DFT results

1. the gas-phase ligand exchange TaI5 + SiH2Cl2 → TaClI4 + SiH2ClI: ωB97M-V//ωB97X-D3(BJ) (remark: not checked against measurements) ΔH of reaction at 298 K -2.0 kJ mol⁻¹, ΔG of reaction at 100 °C and 1 bar -8.5 kJ mol⁻¹, ΔG of reaction at 200 °C and 1 bar -10.7 kJ mol⁻¹, ΔG of reaction at 300 °C and 1 bar -12.9 kJ mol⁻¹, ΔG of reaction at 400 °C and 1 bar -15.2 kJ mol⁻¹
2. splitting of BiCl(g) into atomic bismuth and atomic chlorine: r²SCAN-D4//ωB97X-D3(BJ) (remark: not checked against measurements) bond dissociation energy D_0 3.16 eV
3. Al(Me-amd)Cl adsorbed on Al/Sc-terminated Al3Sc(111), Me-amd: N,N'-dimethylacetamidinate: rev-vdW-DF2 (remark: this method missed its lab check) formation energy relative to Al(s), CH₄(g), NH₃(g), HCl(g) and H₂(g) 0.91 eV
4. a-InZnO (In:Zn = 2:1), Zn atom (neighbours O at 1.91, 1.96, 2.04 and 2.06 Å; nearest metal In at 3.02 Å; 2.45 Å from the defect) at interstitial H (charge +1; as a hydroxyl; nearest metals Zn at 2.4 Å, Zn at 2.5 Å, In at 2.6 Å, In at 2.7 Å and In at 2.9 Å): r2SCAN (remark: not checked against measurements; a learned potential made the glass; without the cell's charged background, about 0.2 eV higher per unit of positive charge; with the core hole its sign may differ) Zn 1s binding energy shift without final-state effects, relative to the Zn average in the defect-free film 0.42 eV, initial-state Zn 1s core-level binding energy shift relative to the same atom in the defect-free structure 0.45 eV
5. hydroxylated α-Al2O3(0001), with 15.3 bridging OH per nm², band of the symmetric Mo-F stretch of F bonded to Mo (mixed with the bend of OH bonded to two Al; one mode per cell) at the reacting site after the step O-H* + O-MoF5* → (O)2MoF4* + HF (earlier: MoF6 binds at O-H and loses F as HF), 1.4 nm² cell: r²SCAN+rVV10 (remark: the product may have lower forms; less sure, as it couples to atoms that were held) portion of the band attributable to the stated motion 49 %
6. gas-phase ion-pair formation e⁻ + SiF2(NEt2) → SiF2⁻ + NEt2⁺ (rearranged) + e⁻: PBE0-D3(BJ)//ωB97X-D3(BJ) (remark: not checked against measurements) thermochemical threshold Eth(0 K) 6.80 eV
7. isolated neutral Ne–Sc atom pair, lowest state found, impact parameter b = 0, vs. Ecm: scalar-relativistic Hartree-Fock (remark: not checked against measurements) closest-approach distance at 1000 eV 0.3953 Å, closest-approach distance at 3000 eV 0.2412 Å
8. a single W adatom on W(110) with Zn in a quarter of its top layer: transition-state theory on PBEsol with r²SCAN+rVV10's prefactor (remark: not checked against measurements; the added element's arrangement is assumed) adatom hop rate per path along the easy diffusion direction at 25 °C 1.1e-19 s⁻¹, adatom hop rate per path along the easy diffusion direction at 100 °C 2.1e-13 s⁻¹, adatom hop rate per path along the easy diffusion direction at 250 °C 3.2e-06 s⁻¹, adatom hop rate per path along the easy diffusion direction at 400 °C 0.030 s⁻¹